Calculated properties

r²SCAN+rVV10//rev-vdW-DF2 gives NbBr4 on Si-terminated NbSi2(10-12) (remark: the same calculation in rev-vdW-DF2 missed its lab check) an energy of adsorption (negative = exothermic) of -3.32 eV and a formation energy relative to Nb(s), HBr(g) and H2(g) of -6.28 eV.
PBE0-D3(BJ)//ωB97X-D3(BJ) predicts that the gas-phase reaction Si(CH3)2(N(CH3)2)2 + cyclo[NHSiH2NHSiH2] → Si(CH3)2(N(CH3)2)(NHSiH2NHSiH2N(CH3)2) (second reactant: a molecular model of a silazane ring of two Si; surface modeled: silicon nitride) (remark: not checked against measurements; a structure keeps a stray imaginary mode) has a H(products) − H(reactants) at 298 K of -115.0 kJ/mol.